Calculated properties

- defect chalcopyrite CdIn2Te4: r²SCAN+rVV10 formation energy from the elements -0.47 eV atom⁻¹
- BaAuP (barium gold phosphide) in I41md: PBE formation energy from the elements -0.89 eV atom⁻¹